Calculations on NbVTi2O8 in C222 with PBEsol yield a density of states within about 0.4 eV of the Fermi energy of 0.385 states/eV per atom, a spin polarisation in the vicinity of the Fermi level of 75.89 % and a largest atomic spin magnetic moment of 1.495 μB.